Computed values

Ti33Ge2Si13 (space group I422) | r2SCAN | energy above the lowest-energy combination of other phases 37 meV per atom | atomisation energy per atom 5.28 eV atom⁻¹
gadolinium yttrium gallium oxide (GdY17Ga6O36) (space group Cm, monoclinic) | r2SCAN | energy above the lowest-energy combination of other phases 71 meV per atom | atomisation energy per atom 6.60 eV atom⁻¹
MgZnSbN3 (space group Cmc21) | r2SCAN+rVV10 | energy above the lowest-energy combination of other phases 57 meV per atom
PtTeO3 (space group Pnma, orthorhombic) | HSE06+D3 (remark: with spin-orbit coupling) | energy above the lowest-energy combination of other phases 94 meV per atom
Mn8Ca7Si17O48 (space group P1, triclinic) | r2SCAN+U | energy above the lowest-energy combination of other phases 48 meV per atom
Zr21Si6C6N22 (space group P-3m1, trigonal) | r2SCAN | energy above the lowest-energy combination of other phases 57 meV per atom | atomisation energy per atom 6.97 eV atom⁻¹ | N(E_F) 0.24 per eV per atom
YTl2Cs6Te4F23 (space group P2/m, monoclinic) | r2SCAN+rVV10 | energy above the lowest-energy combination of other phases 114 meV per atom
Cs11NaMg2Ge16 (space group P21) | r2SCAN | energy above the lowest-energy combination of other phases 29 meV per atom
thallium yttrium zinc sulfide (TlYZnS3) (space group Cmcm, orthorhombic) | r2SCAN+rVV10 (remark: with spin-orbit coupling) | energy above the lowest-energy combination of other phases 52 meV per atom
distorted rutile MoO2 | r2SCAN | energy above the lowest-energy combination of other phases 41 meV per atom
Zr12CsSi12Te8Se4I (space group Cmmm, orthorhombic) | r2SCAN+rVV10 | energy above the lowest-energy combination of other phases 18 meV per atom | N(E_F) 0.16 per eV per atom
Ca16La7BeSb8O48 (space group P1) | r2SCANh | energy above the lowest-energy combination of other phases 88 meV per atom
Li3Ca2PN4 (space group P21) | r2SCAN | energy above the lowest-energy combination of other phases -31 meV per atom
Heusler InNi2Mg (space group Fm-3m, cubic) | r2SCAN | energy above the lowest-energy combination of other phases 16 meV per atom | N(E_F) 0.57 per eV per atom
SnZn11Te8Se4 (space group P1, triclinic) | r2SCAN+rVV10 | energy above the lowest-energy combination of other phases 57 meV per atom
Sc2VO5 (space group Cmc21) | r2SCAN+rVV10 | energy above the lowest-energy combination of other phases 54 meV per atom | atomisation energy per atom 6.86 eV atom⁻¹
molybdite (MoO3) | r2SCAN | energy above the lowest-energy combination of other phases 28 meV per atom
barium selenide (Ba19Se21) (space group P-1, triclinic) | r2SCAN+rVV10 | energy above the lowest-energy combination of other phases 47 meV per atom
Al2Ga4AuAg2Li3O12 (space group C2/m, monoclinic) | r2SCAN | energy above the lowest-energy combination of other phases 22 meV per atom
HgZn4BeTe6 (space group C222) | r2SCAN+rVV10 | energy above the lowest-energy combination of other phases 11 meV per atom
lanthanum indium aluminum oxide (La3In2Al3O12) (space group Ia-3d, cubic) | r2SCAN | energy above the lowest-energy combination of other phases 38 meV per atom
Mn13PbSeS13 (space group R3, rhombohedral) | HSE06 | energy above the lowest-energy combination of other phases 81 meV per atom
Sn3Na4GeP4 (space group P3m1, trigonal) | r2SCAN+rVV10 | energy above the lowest-energy combination of other phases 20 meV per atom
silver beryllium aluminum telluride (AgBeAlTe3) (space group Cc, monoclinic) | r2SCAN+rVV10 | energy above the lowest-energy combination of other phases 24 meV per atom